DFT results

With r²SCAN+rVV10, we obtain for the TiN(001)/w-Al₀.₆₇Sc₀.₃₃N(0001)/TiN(001) heterostructure under short-circuit boundary conditions (rock-salt TiN strained to fit a film 8 cation layers thick, ordered alloy with the less common cation in zigzag chains, sharp interfaces, single domain, polarized toward the interface in question) (remark: not checked against measurements; the electrode is strained by up to 5.6%) an areal number density of film Al to electrode Ti contacts of 21.7 per nm², a shortest Al(film)–Ti(electrode) distance of 2.81 Å, a mean contact distance between the film's aluminum and the electrode's titanium atoms of 3.04 Å, an areal number density of film Sc to electrode Ti contacts of 14.5 per nm², a shortest Sc(film)–Ti(electrode) distance of 2.92 Å and a mean contact distance between the film's scandium and the electrode's titanium atoms of 3.31 Å.